First-principles data

Calculations on monoclinic Y₄SnSbS₂ [#10] ((010) plane strained biaxially by -0.8%) with r2SCAN yield a DOS near EF (about ±0.2 eV) of 0.281 states/eV per atom, an energy relative to the unstrained structure of 1.336 meV per atom and a ⟨σ∥⟩ (tension positive) of -1.103 GPa. Calculations on orthorhombic MgZnSeTe [#25] with HSE06 yield a theoretical minimum direct band gap of 2.230 eV.